Computed values

| Formula | Functional | Remark | Result |
|---|---|---|---|
| Mo diffusion along the (11-22)[1-100] symmetric tilt grain boundary in hcp Ru | RPBE | the same calculation in r2SCAN missed its lab check | activation energy including any defect formation (along [1-100]) 4.01 eV; activation energy including any defect formation (along [11-2-3]) 3.35 eV; activation energy in the easiest direction minus the bulk's -1.54 eV; activation energy in the easiest direction minus the bulk's, plus the segregation energy -1.68 eV |
| Al diffusion along the Σ11 (113)[1-10] symmetric tilt grain boundary in fcc Rh | r2SCAN | this method missed its lab check | activation energy including any defect formation (along [1-10]) 2.36 eV; activation energy including any defect formation (along [33-2]) 3.10 eV; activation energy in the easiest direction minus the bulk's -1.11 eV; activation energy in the easiest direction minus the bulk's, plus the segregation energy -1.20 eV |
| O diffusion along the Σ13 (510)[001] symmetric tilt grain boundary in fcc Cu | r2SCAN | this method missed its lab check | activation energy including any defect formation (along [001]) 0.38 eV; activation energy including any defect formation (along [1-50]) 1.48 eV; activation energy in the easiest direction minus the bulk's -0.21 eV; activation energy in the easiest direction minus the bulk's, plus the segregation energy -1.56 eV |
| B diffusion along the Σ7 (321)[-111] symmetric tilt grain boundary in bcc W | RPBE | the same calculation in r2SCAN missed its lab check | activation energy including any defect formation (along [-111]) 0.83 eV; activation energy including any defect formation (along [1-45]) 4.13 eV; activation energy in the easiest direction minus the bulk's -0.74 eV; activation energy in the easiest direction minus the bulk's, plus the segregation energy -3.95 eV |
| Nb diffusion along the Σ5 (210)[001] symmetric tilt grain boundary in fcc Ir | PBEsol | the same calculation in r2SCAN missed its lab check | activation energy including any defect formation (along [001]) 3.21 eV |
| P transport along the Σ9 (114)[1-10] symmetric tilt GB in bcc Mo | PBEsol | the same calculation in r2SCAN missed its lab check | activation energy including any defect formation (along [1-10]) 1.59 eV; activation energy including any defect formation (along [22-1]) 3.40 eV; activation energy in the easiest direction minus the bulk's -2.31 eV; activation energy in the easiest direction minus the bulk's, plus the segregation energy -4.28 eV |